DFT results

O interstitial in amorphous In-Zn-O (In:Zn = 2:1), site mean by DD-PBE0 (remark: a learned potential made the glass; not checked against measurements; it may sooner change its charge at most sites; a lower hop is often missed) -> lowest single-hop barrier (charge -2, the spare oxide ion moves on) 0.96 eV, lowest single-hop barrier (charge 0, the O-O bond passes to another pair of O) 1.45 eV
an interstitial O2 molecule in amorphous InGaZnO4 of low density (5.53 g/cm³), mean over sites beside voids by r²SCAN (remark: a learned potential made the glass; not checked against measurements; it may sooner change its charge at most sites; a lower hop is often missed; one hop doesn't show how mobile it is) -> lowest activation barrier ΔE‡ for single-step O2 migration (charge 0) 1.43 eV
interstitial O2 molecule in a-InGaO with In:Ga = 1:1, mean of void-adjacent sites by r²SCAN (remark: a learned potential made the glass; not checked against measurements; only 4 of 8 sites gave a value; it may sooner change its charge at most sites; a lower hop is often missed; one hop doesn't show how mobile it is; the sites that gave a value needn't be typical) -> lowest activation barrier ΔE‡ for single-step O2 migration (charge 0) 2.42 eV